First-principles data

formula  symmetry  system  method  remark  substitution energy [eV]
Sn7Ge2Si5  Imm2  Bi substituting for Sn (site 6 of 7), 1 in 14  HSE06 hybrid DFT  doubtful: it includes the strain energy of another functional's geometry  0.96
Ta1 Ti2 Zn6  P6/mmm  magnesium-for-zinc substitution (Mg_Zn), 1 in 18  SevenNet-l3i5 (machine-learned potential)  -  0.64
C1 Ge5 Si2  Pm  arsenic-for-germanium substitution (As_Ge) (site 3 of 5), 1 in 20  r2SCAN+SOC  doubtful: it includes the strain energy of another functional's geometry  0.42
C2 In1 P1 Ti4  P-6m2  magnesium-for-titanium substitution (Mg_Ti) (site 2 of 2), 1 in 16  SevenNet-0 (machine-learned potential)  -  1.96
S1 Se3 Ta1 W1  P-3m1  iodine-for-selenium substitution (I_Se) (site 2 of 3), 1 in 18  optB88-vdW  doubtful: it includes the strain energy of another functional's geometry  0.33
Cd4 S1 Se7 Zn4  Pm  thallium-for-cadmium substitution (Tl_Cd) (site 4 of 4), 1 in 8  DFT-LDA  doubtful: it includes the strain energy of another functional's geometry  1.36
MgZr3Ti2  P4/mmm  Ag substituting for Mg, 1 in 4  HSE06 hybrid DFT  doubtful: it includes the strain energy of another functional's geometry  0.04
copper molybdate-III  -  arsenic-for-copper substitution (As_Cu), 1 in 4  HSE06 hybrid DFT  not the ground state; doubtful: it includes the strain energy of another functional's geometry  0.72